Computed values

Q: What does HSE06 on r²SCAN geometries give for an O atom (bonded to 3 In and 1 Zn; 3.59 Å from the defect) at interstitial H (charge -1; as a hydroxyl; nearest metals Ga at 2.4 Å, Zn at 2.5 Å, Zn at 2.6 Å, In at 2.7 Å and In at 2.8 Å) in amorphous InGaZnO$_4$ cooled from the melt at 3 K/ps (remark: such values missed their lab check; a learned potential made the glass; metals trap two of the electrons, and in HSE06 such forms are almost never as stable as charge +1; includes a lasting rearrangement of the glass)?
A: The ¹⁷O NMR quadrupolar coupling parameter C_Q is 4.18 MHz.